Compound; Symmetry; Functional; Result
Zn2BeSe3; Cc; DFT (r2SCAN); theoretical lowest direct bandgap 2.67 eV
CuBe4Te3SeI; P1; hybrid DFT (HSE06); "theoretical lowest direct bandgap 3.01 eV; mass density 5.14 g/cm3; energy above the convex hull of competing phases 78 meV per atom"
Be2GeSiN4; I-4; hybrid DFT (HSE06); theoretical lowest direct bandgap 4.83 eV
scheelite calcium tungsten oxide; -; hybrid DFT (HSE06); "theoretical lowest direct bandgap 5.68 eV; theoretical band gap including spin-orbit coupling 5.65 eV"